Simulation summary

Task: estimate the ωB97X-D3(BJ) result for gaseous GaCp3⁻ (doublet, anion of: tris(cyclopentadienyl)gallium).
Answer: net Hirshfeld charge on the Ga atom 0.33 e, net charge on each Cp ligand from Hirshfeld population analysis -0.44 e, Hirshfeld atomic spin population of gallium 0.56 and Hirshfeld spin population on each cyclopentadienyl ligand 0.15